r2SCAN molecular dynamics run on InGaZnO4, recoiling O atom, layered, Ga/Zn-ordered structure, axes b < a < c, bonded to 2 Ga and 2 Zn, 182-atom cell at 0 K, kicked about 3° off the line of one of its bonds, towards that neighbour, 3° from pointing at a bonded neighbour, 82° from the c axis, on a line that passes 0.1 Å from the Ga atom 1.9 Å ahead, one trajectory after a recoil of 35.7 eV (remark: may be off, as a trajectory didn't conserve energy well) finished: displacement of the primary knock-on atom from its lattice site at 312.73 fs = 4.60 Å, displacement of the primary knock-on atom from its lattice site at 470.23 fs = 4.47 Å, displacement of the primary knock-on atom from its lattice site at 702.72 fs = 4.76 Å